Computed values

Crystal, System, Functional, Remark, Change in zero-point energy from isolated reactants to isolated products [eV]
Si(110) with a monolayer of H (one on each outermost Si atom), "etch step (*Si)Si(OH)3 + HF(g) → *SiH + SiF(OH)3(g) (HF breaking the last Si-Si back bond; once the site has reacted with 2 H2O), in-plane cell area of 1.25 nm²", r2SCAN+rVV10, may include the relief of strain in an etched pit, 0.00